DFT results

SrPd2In (P63/mmc); r²SCAN; formation energy: -0.70 eV per atom
FeN (F-43m); r²SCAN; formation energy: -0.15 eV per atom
Ba3Ir2O7 (I4/mmm); r²SCAN; formation energy: -1.97 eV per atom
jadeite (NaAlSi2O6) (C2/c); r2SCAN+rVV10; formation energy: -3.06 eV per atom [lab value: formation enthalpy -3032.8 kJ/mol (jadeite, 298 K)]
antifluorite Be2C; HSE06; formation energy: -0.30 eV per atom [lab value: formation enthalpy -116.97 kJ/mol (298 K)]
K3AuI6 (P21/c); r2SCAN+rVV10; formation energy: -1.02 eV per atom
Li2CdTiO4 (I-4m2); r²SCAN; formation energy: -2.33 eV per atom
ZrSnO4 (P2/c); HSE06; formation energy: -2.60 eV per atom
YFe2B6 (Immm), no spin; r²SCAN; formation energy: -0.44 eV per atom
Mg5CdS6 (P31m); r2SCAN+rVV10; formation energy: -1.50 eV per atom
Al5O6(BO3) (Cmc21); r²SCAN; formation energy: -3.20 eV per atom
AgZn6InTe8 (P-42m); r2SCAN+rVV10; formation energy: -0.47 eV per atom